r²SCAN+rVV10 run on amorphous SiO2 with 4.1 OH per nm², reaction O-H* + Mo(cht)(CO)3 → O-Mo(CO)3(cht·H)* (Mo(cht)(CO)3 = tricarbonyl(cycloheptatriene)molybdenum) at a full inhibitor layer of butylphosphonic acid (bound by BuPO3H2 + OH* → PC4H10O3* + H2O; 3.4 per nm²), less one molecule per cell,, 1.45 nm² cell (remark: not checked against measurements; one patch of a glass that a learned potential made; the slab has a lower form) finished: saddle-point energy relative to the isolated reactants = 0.59 eV, activation barrier from the adsorbed state = 1.23 eV, ETS(inhibited) − ETS(uninhibited), each at its best site = 0.54 eV, reaction energy to the adsorbed products, relative to the separated reactants = 0.48 eV
PBEsol on HSE06 geometries run on m-hafnia, N_{i}–N_{i}, charge +1, spin 1/2, about C1 symmetry, nucleus: N with 1 N at 1.31 Å, 1 O at 1.44 Å and 3 Hf at 2.31 to 2.64 Å, part of the defect, 1.31 Å from the atom with the most spin (remark: this charge is never the stable one) finished: ¹⁴N isotropic hyperfine coupling constant = 15.9 MHz, axial part b of the ¹⁴N hyperfine interaction (A∥ = a_iso + 2b) = 15.1 MHz, CQ(¹⁴N) = 5.31 MHz, net unpaired spin inside the atomic Voronoi polyhedron = 0.262 electrons